RPBE ΔSCF on r²SCAN+rVV10 geometries run on Ir(111) (clean surface), surface Ir atom (bonded to 9 Ir, and to Ti of the adsorbate; 0.1 Å above the adsorbate-free surface's top heavy atom; one of 2 alike) beside the adsorbed product of the step Ti(NMe2)3* → Ti(NMe2)2* + NMe2* (earlier: Ti(NMe2)4 dissociates at its bond to NMe2), adsorbed at an areal density of 0.98/nm² (remark: its lab check passed, but had no case like this; the product may have lower forms) finished: Ir 4f7/2 core-level binding energy relative to EF (calibrated against one experimental peak) = 60.34 eV, Ir 4f7/2 binding energy shift relative to the substrate peak = -0.47 eV